## trigonal PtNi2Si6 (P-3m1, No. 164), (11-20) facet, 7.9-Å-thick slab
DFT (PBE) results
average distance from each atom to its closest neighbor: 2.364 angstrom
vertical distance between the film's topmost and bottommost nuclei: 6.203 angstrom
closest atom–atom distance: 2.285 angstrom

## hcp Cd, (0001) facet, 15.9-Å-thick slab
DFT (PBEsol) results
average distance from each atom to its closest neighbor: 2.994 angstrom
vertical distance between the film's topmost and bottommost nuclei: 13.26 angstrom
closest atom–atom distance: 2.994 angstrom

## willemite-II Si3N4 (I-43d), neutral Si vacancy, 28-atom cell
DFT (PBE) results
total magnetic moment per cell: 4 μB
maximum atom-resolved spin moment: 0.705 μB

## rock-salt ZrN (Fm-3m), (001) surface, 9.1 Å film
DFT (PBEsol) results
specific surface energy: 1.67 J m⁻²

## rhombohedral Li2RhPtGa4 (R-3m, No. 166), neutral point defect V_Li, 32-atom host supercell, chemical potentials taken from the elemental phases
DFT (LDA) results
remark: doubtful: it includes the strain energy of another functional's geometry
formation enthalpy: 0.90 eV

## NaLiAsPN4 (I-4), neutral P-on-Li antisite, 32-atom cell
DFT (PBE) results
calculated largest energy gap near the Fermi level: 1.478 eV
calculated energy gap between occupied and unoccupied states: 1.478 eV

## tetragonal SnGeO2 (P4/nmm, No. 129), neutral point defect O_i, 32-atom supercell
PBEsol0 results
calculated largest energy gap near the Fermi level: 2.532 eV
calculated energy gap between occupied and unoccupied states: 2.532 eV

## LiPd4AgAl2 (R-3m)
MACE-MPA-0 (machine-learned potential) results
C44: 34.30 GPa

## hexagonal PbMg2S3O12 (P6_3/m, No. 176)
DFT (PBE) results
atomic volume: 13.7 Å^3/atom

## Li4V2MoWO8 (P-1)
DFT (PBEsol) results
density of states within about 0.4 eV of the Fermi energy: 0.371 states/eV per atom
mixing energy relative to Li2VMoO4 and Li2VWO4 in the C2/m structure: -1.942 meV atom⁻¹

## Si2Ge2H, free-standing 2D crystal, H → F in the outermost H layer
DFT (PBE) results
ionization potential: 7.17 eV

## orthorhombic NbMo (Cmmm, No. 65), (100) facet, 12.8-Å-thick slab
DFT (PBEsol) results
calculated E_gap: 0.00 eV